Computed values

SCAN run on Cd2Si (Fm-3m) finished: power reflection coefficient at 589 nm = 55.61 %, imaginary part of the refractive index at 589 nm = 3.346, imaginary part of the refractive index at 193 nm = 1.921